DFT results

Compound  System  Theory  Remark  Reverse activation barrier from the separately adsorbed products [eV]
the reaction MoF5* → MoF4* + F* on Mo(110) precovered with 23.2 B per nm²  1.12 nm² cell  rev-vdW-DF2  this method missed its lab check on clean surfaces' barriers; an adsorbed state may be short-lived; a ligand has nearly left the adsorbed molecule; the saddle has no imaginary mode on a rigid slab  1.37
elementary step BCl2* → BCl* + Cl* on B-covered Ru(0001) with 23.6 preadsorbed B atoms per nm²  1.02 nm² surface supercell  r2SCAN+rVV10//rev-vdW-DF2  the same calculation in rev-vdW-DF2 missed its lab check on clean surfaces' barriers; the surface itself rearranges; the layer has a lower arrangement that the search missed; the barrier may be too high, as the path starts above the reactants' lowest state; the layer rearranges into a lower form than its reference; the search may have missed a lower arrangement of the layer  1.22
the reaction H2* + Cl* → HCl* + H* on Rh(111) precovered with 4.0 Cl per nm²  1.01 nm² cell  optB88-vdW//rev-vdW-DF2  the same calculation in rev-vdW-DF2 missed its lab check on clean surfaces' barriers; an adsorbed state may be short-lived; a stray imaginary mode, so a lower structure may lie near; DFT didn't follow the whole path; the top lies below the separated reactants or products  -0.33